Calculated properties

| crystal | symmetry | functional | net magnetization [μB per atom] |
|---|---|---|---|
| MnPO4 | Pnma | PBE+U | 0.67 |